[DFT-r2SCAN] rhombohedral KIrS2 [R-3m]: ρ = 6.14 g cm⁻³, decomposition energy ΔEd (compound minus competing phases) = -48 meV atom⁻¹, energy of cohesion = 4.35 eV atom⁻¹
[DD-r²SCANH with spin-orbit coupling] triclinic SrCd(TeO3)2 [P1]: calculated VBM–CBM gap = 5.19 eV
[DFT-HSE06] cubic magnesium bromide (MgBr2) [Fd-3m]: calculated Eg^dir = 5.63 eV; vs experiment: MgBr2 (P-3m1): band gap = 8.2 eV
[DFT-r2SCAN] hexagonal LaCuIn [P-62m]: enthalpy of formation = -0.46 eV atom⁻¹
[r²SCAN, initial state alone] trigonal Ti(SeO3)(SeO4) [P3], element: Se: mean initial-state EB(Se 3d5/2) = 55.08 eV, range of initial-state Se 3d5/2 binding energies across sites = 0.59 eV
[r²SCAN+rVV10] tetragonal Ba2SrBr6 [I4/mmm]: net magnetic moment μ = 0.00 μ_B/atom
[r²SCAN+rVV10] tetragonal zinc squarate (ZnC4O4) [I-4]: ρ = 2.98 g cm⁻³, decomposition energy ΔEd (compound minus competing phases) = 393 meV atom⁻¹, energy of cohesion = 5.62 eV atom⁻¹
[r²SCAN with spin-orbit coupling] HgF2 [Fm-3m]: spin-orbit split-off energy ΔSO (r2SCAN) = 0.483 eV, spin splitting at the top of the valence band with the r2SCAN meta-GGA = 0.000 meV, valence-band-edge Rashba constant calculated with r²SCAN = 0.00 eV Å, CB-edge spin splitting Δc from r2SCAN = 0.000 meV, Rashba parameter at the conduction band minimum (r2SCAN) = 0.00 eV Å
[DFT-r2SCAN] wurtzite silicon carbide: static dielectric constant ε0 = 10.0; vs experiment: SiC (hexagonal, P63mc): static permittivity = 10 (300 K)
[DFT-HSE06] tetragonal K2PdH4 [I4/mmm]: calculated VBM–CBM gap = 3.92 eV
[DFT-HSE06] trigonal Ge2I3Cl [P3m1]: calculated Eg^dir = 2.55 eV
[DFT-HSE06] cubic KF7 [I-43m]: calculated Eg^dir = 4.29 eV